Q: What does r²SCAN give for ScN [Fm-3m] (in shear on (001) along [110], other stresses relaxed) (remark: past the first instability in r2SCAN)?
A: The shortest Sc-N distance (among the unstrained crystal's neighbours, at the highest stress) is 2.21 Å and the longest Sc-N distance (among the unstrained crystal's neighbours, at the highest stress) is 2.41 Å.